R3m phase of InGaZnO4 with thallium impurities occupying 6.25% of the zinc lattice sites (7.7×10²⁰ per cm³), crystal with Ga and Zn in separate layers, periodic array of neutral dopants, at the undoped r2SCAN lattice, no spin-orbit coupling by LAK on r2SCAN geometries (remark: the same calculation in HSE06 missed its lab check) -> optical effective mass along c (undoped host with as many electrons in rigid bands) 0.400 m_e, optical effective mass perpendicular to c (undoped host with as many electrons in rigid bands) 0.391 m_e
2H-stacked MoS2 (P63/mmc) in which nitrogen substitutes for 1.56% of the sulfur atoms (impurity density 5.8×10²⁰ cm⁻³), bulk layered crystal, periodic array of neutral dopants, at the undoped r2SCAN+rVV10 lattice, no spin-orbit coupling by LAK on r2SCAN+rVV10 geometries (remark: the same calculation in HSE06 missed its lab check) -> optical effective mass along c (undoped host with as many holes in rigid bands) 1.05 m_e, optical effective mass perpendicular to c (undoped host with as many holes in rigid bands) 0.759 m_e
InAlP2 (P-4m2) with Mg on 6.25% of the Al sites (6.8×10²⁰ cm⁻³), ordered alloy, periodic array of neutral dopants, at the undoped r2SCAN lattice, no spin-orbit coupling by DFT-r2SCAN (remark: the same calculation in HSE06 missed its lab check) -> optical effective mass along c (undoped host with as many holes in rigid bands) 0.747 m_e, optical effective mass perpendicular to c (undoped host with as many holes in rigid bands) 0.625 m_e
α-Ga2O3 (R-3c) with Hf on 1.56% of the Ga sites (6.5×10²⁰ cm⁻³), periodic array of neutral dopants, at the undoped r2SCAN lattice, no spin-orbit coupling by LAK on r2SCAN geometries (remark: the same calculation in HSE06 missed its lab check) -> optical effective mass along c (undoped host with as many electrons in rigid bands) 0.389 m_e, optical effective mass perpendicular to c (undoped host with as many electrons in rigid bands) 0.371 m_e
2H-stacked MoS2 (P63/mmc) in which antimony substitutes for 1% of the sulfur atoms (impurity density 3.7×10²⁰ cm⁻³), bulk layered crystal, periodic array of neutral dopants, at the undoped r2SCAN+rVV10 lattice, no spin-orbit coupling by TASK on r2SCAN+rVV10 geometries (remark: the same calculation in HSE06 missed its lab check) -> optical effective mass along c (undoped host with as many holes in rigid bands) 0.874 m_e, optical effective mass perpendicular to c (undoped host with as many holes in rigid bands) 0.703 m_e
ZnO:Mo (P6₃mc) with [Mo] = 5.9×10²⁰ cm⁻³ (1.39% of Zn sites), periodic array of neutral dopants, at the undoped r2SCAN lattice, site symmetry 3m, no spin-orbit coupling by TASK on r2SCAN geometries (remark: the same calculation in HSE06 missed its lab check) -> optical effective mass along c (undoped host with as many electrons in rigid bands) 0.447 m_e, optical effective mass perpendicular to c (undoped host with as many electrons in rigid bands) 0.467 m_e
InN:Ge (P6₃mc) with [Ge] = 8.9×10²⁰ cm⁻³ (2.78% of In sites), periodic array of neutral dopants, at the undoped r2SCAN lattice, no spin-orbit coupling by DFT-r2SCAN (remark: the same calculation in HSE06 missed its lab check) -> optical effective mass along c (undoped host with as many electrons in rigid bands) 0.402 m_e, optical effective mass perpendicular to c (undoped host with as many electrons in rigid bands) 0.440 m_e